Q: What does LDA give for tetragonal Li2MgGeTe4 (I-4) (+2% (001) biaxial strain)?
A: The strain energy Es is 1.622 meV/atom and the average in-plane normal stress (+ tensile, − compressive) is 0.415 GPa.

Q: What does PBEsol give for rhombohedral Ba2Rh2Zn (R-3m) (-1.6% (0001) biaxial strain) (remark: doubtful: two programs disagree under PBEsol)?
A: The strain energy Es is -1.023 meV/atom.